formula & symmetry & theory & mean interatomic distance between zirconium and its 15 nearest neighbouring atoms [Å] \\
\hline
ordered Hf0.25Zr1.75Si & Amm2 & r2SCAN & 3.210 \\